First-principles data

## MgCdHg2Se4 (I-42m)
DFT (PBEsol) results
remark: doubtful: the gap is so narrow that the bands may be inverted
hole mass (harmonic mean over directions): 0.081 m_e